Calculated properties

- rhombohedral ordered Mg0.8Hg0.2Te [R-3m], at 4 GPa: DFT (PBEsol) density of states within about 0.2 eV of the Fermi level 0.214 states/eV per atom
- rhombohedral Co-Ni-Ag compound Co4NiAg3 [R-3m], on the lattice of Co4NiCu3: DFT (r2SCAN) mean distance to the nearest neighbour 2.493 Å, mean distance from the Ag site to its 12 nearest neighbours 2.499 Å
- trigonal Co-Ni-Cu compound Co2NiCu3 [P3m1]: MACE-MPA-0 (machine-learned potential) bulk modulus 159 GPa
- monoclinic Pd-Pt compound PdPt4 [C2/m]: vdW-DF-cx volume 15.0 Å³ per atom